anatase modification of TiO2, (101) film at 0% biaxial strain, space group I41/amd; r2SCAN+rVV10 (remark: not checked against measurements); mean bond distance around Ti: 1.945 angstrom; shortest Ti–ligand distance: 1.929 angstrom; effective number of neighbours coordinating titanium: 6; maximum Ti displacement from the ideal position: 0.00 angstrom; maximum O displacement from the ideal position: 0.00 angstrom